Simulation summary

Fe5Co2PdNi2 (space group P4/mmm), at 6 GPa by DFT-PBE => relative volume variation -2.981 %
GeNb3C3Sn (space group Pmm2) by DFT-r2SCAN => formation energy from the elements 0.33 eV per atom
InGaSb2 (space group P3m1), -1% uniaxial strain along [11-20] by PET-OMat-S (machine-learned potential) (remark: without LO-TO splitting) => highest phonon wavenumber at q = 0 (without LO–TO splitting) 191 cm^-1
SnSSe (space group Cc, No. 9), uniaxial [010] strain of -0.8% by MACE-MPA-0 (machine-learned potential) => volume per atom 31.1 Å³ per atom
MoSSe (space group P-6m2), -0.8% uniaxial strain along [1-100] by GFN1-xTB (tight binding) (remark: doubtful: it relaxed to a cell whose proportions differ from the given one's by over 8%) => lowest optical-branch frequency at the BZ center (negative for an imaginary mode) 18.48 cm^-1
MgNb2Se6 (space group P42/mnm) by DFT-PBE => volume per atom 24.8 Å³ per atom
InScO3 (space group R-3c) by DFT-PBEsol => volume per atom 12.3 Å³ per atom
K2PdO2 (space group Immm, No. 71) by DFT-PBEsol => θ_D^el 245.6 K
layered lithium cobalt dioxide (space group R-3m, No. 166), uniaxial [0001] strain of +3% by DFT-PBEsol => lowest optical-branch frequency at the BZ center (negative for an imaginary mode) 218.2 cm^-1
alpha-chromium sesquioxide, +2% equibiaxial strain in (10-10) by DFT-r2SCAN (remark: doubtful) => electron effective mass m* 2.36 mₑ
Sn2GeSiO8 (space group I-4, No. 82) by DFT-PBEsol => computed electronic band gap 1.59 eV
BST 50/50 (BaSrTi2O6) (space group Amm2, No. 38) by DFT-PBEsol => lowest optical-branch frequency at the BZ center (negative for an imaginary mode) -69.87 cm^-1, average ε_∞ 6.244, polarization-averaged long-wavelength refractive index 2.499 [expt.: Ba0.5Sr0.5TiO3 (alloy, Pm-3m): electronic permittivity 5.43 (298 K, square of refractive index, film deposited at 25% OMR, refractive index squared), refractive index 2.37 (film, at 600 nm, 298 K)]